Calculated properties

We ran hybrid DFT (HSE06) on a vacant arsenic site in MgZn2(AsO4)2 (P21/c, monoclinic) and found that its transition level above valence band (+2/+1) is 1.69 eV, its transition level below conduction band (+2/+1) is 3.20 eV, its transition level above valence band (+1/0) is 2.33 eV, its transition level below conduction band (+1/0) is 2.56 eV, its transition level above valence band (0/-1) is 2.46 eV and its transition level below conduction band (0/-1) is 2.43 eV.

When fluorine substituting for selenium in Cd3Te2Se (Cc, monoclinic) (in the growth that favours it most) is calculated with r²SCAN+rVV10 with HSE06 band edges, the formation energy with Fermi level at valence band top (charge +1) is 0.31 eV and the formation energy with Fermi level at valence band top (charge -1) is 2.85 eV.

We ran DFT (r2SCAN) on the magnesium-magnesium pair (Mg_Zr–Mg_Zr) in monoclinic ZrO2 and found that its binding energy (positive if they attract) (Mg_Zr(-2) + Mg_Zr(0) → Mg_Zr–Mg_Zr(-2)) is 0.57 eV and its binding energy (positive if they attract) (Mg_Zr(-2) + Mg_Zr(-2) → Mg_Zr–Mg_Zr(-4)) is -0.60 eV.

When a configurationally random alloy of YV0.375Al0.625O3 (Pnma, orthorhombic) is calculated with r²SCAN+U, the mean nearest neighbour distances (V–O) is 2.00 Å and the mean nearest neighbour distances (Al–O) is 1.92 Å.

We ran r²SCAN+rVV10 on a (100) slab of La3MgO (Pm-3m, cubic) (terminated by La2O over LaMg) and found that its work function is 2.70 eV.

When dysprosium substituting for indium in InNbO4 (C2/m, monoclinic) (in the growth that favours it most) is calculated with r²SCAN with HSE06 band edges (remark: further charges may be stable), the formation energy with Fermi level in mid gap is 0.96 eV.

When a (120) slab of CuSeO4 (P21/m, monoclinic) (terminated by O over O, from the bulk band edges) is calculated with hybrid DFT (HSE06), the electron affinity is 5.40 eV.

When a vacant indium site in ScInS2 (R-3m, rhombohedral) is calculated with r²SCAN with HSE06 band edges, the transition level above valence band (0/-1) is 0.00 eV and the transition level below conduction band (0/-1) is 0.83 eV.

When a (010) slab of Sr2YAlS5 (Cmc21, orthorhombic) (terminated by S over S) is calculated with DFT (r2SCAN), the surface energy is 0.52 J/m2.

When antimony substituting for tellurium in Sn2TeSe6 (C2/m, monoclinic) is calculated with r²SCAN+rVV10 with HSE06 band edges, the zero phonon line (electron capture at charge 0) is 0.37 eV and the relaxation energy (electron capture at charge 0) is 0.17 eV.

We ran r²SCAN+U on a (011) slab of Rb2NaCoF6 (Immm, orthorhombic) (terminated by a half layer of Na over Rb) and found that its outer atoms move out from slab middle (Na) is -0.25 Å.

We ran hybrid DFT (HSE06) on the chlorine-fluorine pair (Cl_O–F_O) in β-Ga2O3 (C2/m, monoclinic) and found that its net spin moment (charge +2) is 0 μB.